When an ordered monolayer of the alcohol C18H38O (R-OH → RO* + H*, R = octadecyl, H* on a surface anion) on bare rutile GeO2(110) (4.2 molecules per nm², 3 per cell) is calculated with rev-vdW-DF2 (remark: this kind of calculation missed its lab check; sensitive to the slab's thickness; protons moved, so the layer isn't quite the equation's product), the adlayer thickness from the outermost atom of the uncoated surface to that of the adsorbates, disregarding hydrogen is 17.7 angstrom. We ran r2SCAN meta-GGA on an interstitial Li atom next to an Ag atom occupying a Zn lattice site in wurtzite ZnO (P6₃mc, No. 186) (in the q = 0 charge state) and found that its avg. Bader charge (2 O sites, 4.0 Å from defect center) is -1.28 e and its atoms-in-molecules (AIM) charge of one zinc atom 4.0 Å from the defect's center is 1.26 e. When interstitial H near the SiO₂/GaN interfaces on both polar faces (1.8 Å into amorphous SiO₂ from interface 1, Ga face (0001) of GaN against SiO₂, bonded to 1 O at charge +1 and to 1 Si at charge -1) is calculated with TASK (remark: one site in one model; a metastable level in HSE06; includes a wider rearrangement of the stack; the H stays a proton, with its electrons on the stack's own atoms; the same calculation in HSE06 missed its lab check), the 0/-1 trap level above the GaN valence band edge is 0.90 eV. When the reaction La-O + HCl → La-Cl + H-O of one molecule with one La-O bond in La₂O₃ (amorphous) (one representative bond of length 2.41 Å between the attacked La (bound to 6 O) and the departing O (bound to 4 La, at 95°, 98° and 110° to the bond)) is calculated with r2SCAN+rVV10 (remark: a learned potential made the glass; other bonds change too; the molecule falls apart with no barrier; the attacked bond doesn't fully break), the zero-point contribution to the energy of reaction (referenced to the isolated molecule and pristine glass) is 0.16 eV. We ran r2SCAN ΔSCF on r2SCAN+rVV10 geometries on a C atom (bonded to 2 H, N and C; one of 6 alike) of intact adsorbed Ta(NtBu)(NEt2)3 on adsorbate-free Mo (110) facet (adsorbed at an areal density of 0.65/nm²) (remark: its lab check passed, but had no case like this) and found that its C 1s core-level binding energy relative to EF (calibrated against one experimental peak) is 285.47 eV. We ran r2SCAN with HSE06 band edges on Bi on Al's site in Al7BN8 (Cm) (an ordered alloy, on the 4b site with 4 N neighbours at a mean 1.88 Å) and found that its most positive thermodynamically stable charge state is 2 e. When one H2 molecule in WO₃ (amorphous) (in the limiting constriction of one cell, whose centre lies 3.05 Å from the nearest atom of the undistorted network, shortest contact 3.07 Å for H···O) is calculated with PBE0-D3(BJ) on r2SCAN+rVV10 geometries (remark: not checked against measurements; a learned potential made the glass; its cells are open ones, with large voids; a lower path may be missing; the top is approximate, as no saddle converged), the percolation barrier for permeation through the glass, measured from the free gas is -0.08 eV. When AlBr3 adsorbed on Al-terminated D023-ZrAl3(110) is calculated with optB88-vdW//rev-vdW-DF2 (remark: the same calculation in rev-vdW-DF2 missed its lab check), the adsorption energy E_ads (negative = bound) is -2.33 eV and the formation energy referenced to solid Al and gas-phase HBr and H₂ is -5.59 eV. When an F atom (bonded to Zr of the surface; accepting an H bond from O; one of 2 alike) of reacted ClF3 (split into ClF (on O) and 2 × F (on Zr)) on hydroxylated (1̄11) face of monoclinic-phase ZrO₂ bearing 4.5 bridging OH groups per square nanometer (adsorbed at an areal density of 0.75/nm²) is calculated with HSE06 ΔSCF on r2SCAN+rVV10 geometries (remark: not checked against measurements; other products may be lower), the ΔBE F 1s vs. gaseous ClF₃ reference averaged over 3 F atoms bonded to Cl is -4.58 eV. When gaseous BPhCl2 (name: dichloro(phenyl)borane) is calculated with ωB97M-V without VV10//ωB97X-D3(BJ) (remark: not checked against measurements), the mean static electronic polarisability is 16.8 Å³. We ran r2SCAN+rVV10 on a Na monomer on bare AlN(101̄0) and found that its shortest adatom–N bond length at the saddle point of the hop with the lowest activation energy is 2.29 angstrom, its transition-state height above the clean surface's topmost atom, for the lowest-barrier hop is 2.13 angstrom, its Bader charge at the saddle point of the lowest-barrier hop is 0.78 e and its absolute Hirshfeld spin moment of the adatom at the saddle point of the easiest hop is 0.27 μ_B. We ran r2SCAN meta-GGA on Os diffusing by the vacancy mechanism in orthorhombic MoN (Pnma, No. 62) (on the Mo site, paired with a V_Mo, axes b < c < a, rich limits from the pure elements or spontaneous vacancy formation, competing phases ignored) (remark: this method missed its lab check; the perfect host can distort, which makes this less sure; diffusion in real samples may be far faster) and found that its diffusion activation energy at the equilibrium vacancy concentration under Mo-rich conditions is 3.52 eV and its diffusion activation energy at the equilibrium vacancy concentration under N-rich conditions is 2.50 eV.